Calculated properties

Cs2AgP2O7 (Cc) by r2SCAN shifted to the HSE06 gap => refractive index at 589 nm in a direction 19° from the a axis 1.66, RI at 589 nm (along b) 2.17, n at 589 nm along the indicatrix axis 38° from the crystallographic c axis 2.91
LaAu5S4 (#2) by r2SCAN => average Bader volume per La atom 22.2 Å3, average Bader volume per Au atom 24.3 Å3, average Bader volume per S atom 22.9 Å3
YSc2Ga4 (#139) by r2SCAN => EFG Vzz (Y) 10.2 ×10²¹ V/m², Y quadrupolar asymmetry parameter ηQ 0.00, EFG Vzz (Sc) -0.51 ×10²¹ V/m², Sc quadrupolar asymmetry parameter ηQ 0.00, magnitude of e²qQ/h at the Sc site 2.69 MHz, max. NQR freq. (Sc) 0.576 MHz
C8H13BaCoNO10 (#2) by r2SCAN+U+rVV10 shifted to the HSE06 gap => refractive index at 589 nm in a direction 20° from the a axis 1.63, index of refraction at 589 nm almost perpendicular to the ab-plane 1.66, refractive index for 589 nm light polarised at an angle of 46° to the b-axis 1.70
Ru2Ga3 (#139) by r2SCAN (remark: metallic, and in good metals electrons carry most of the heat) => electronic thermal conductivity κe at 300 K estimated using the Wiedemann-Franz law 31 W/(m K), Pugh's ductility index (B/G) 2.58, longitudinal speed of sound 5.42 km/s, S-wave velocity VS 2.74 km/s, mean sound velocity vm 3.07 km/s, Debye temperature TD 382 K, minimal lattice thermal conductivity (k_min) 1.1 W/(m K)
ordered Ti2Hg0.5Cd0.5N (#187) by r2SCAN => average Bader volume per Ti atom 10.3 Å3, average Bader volume per Hg atom 24.7 Å3, average Bader volume per Cd atom 24.2 Å3, average Bader volume per N atom 11.8 Å3
Mn2AuBr8 (#12) by r2SCAN+U+rVV10 => Mn 3d orbital occupancy per atom 5.2, normalized first moment of the occupied Mn 3d projected density of states about EF -3.87 eV, Au 5d orbital occupancy per atom 9.2, normalized first moment of the occupied Au 5d projected density of states about EF -4.55 eV, Br 4p orbital occupancy per atom 5.4, normalized first moment of the occupied Br 4p projected density of states about EF -2.31 eV
Nb2P4O15 (#4) by r2SCAN => bulk modulus 40 GPa
Li2Sc2IrPdSn2 (#115) by r2SCAN => V/N 17.0 A^3/atom
Mn2ScInO6 (R3) by r2SCAN+U => mean Bader charge on manganese atoms 1.79 e, mean Bader charge on scandium atoms 2.10 e, mean Bader charge on indium atoms 1.96 e, mean Bader charge on oxygen atoms -1.27 e
Sc3Zn4Ga2 (C2/m) by r2SCAN => mean Bader charge on scandium atoms 1.48 e, mean Bader charge on zinc atoms -0.65 e, mean Bader charge on gallium atoms -0.93 e
Au2PdAl (#63) by r2SCAN => Au 5d orbital occupancy per atom 9.7, normalized first moment of the occupied Au 5d projected density of states about EF -4.90 eV, Pd 4d orbital occupancy per atom 9.4, normalized first moment of the occupied Pd 4d projected density of states about EF -2.80 eV, Al 3p orbital occupancy per atom 2.3, normalized first moment of the occupied Al 3p projected density of states about EF -4.41 eV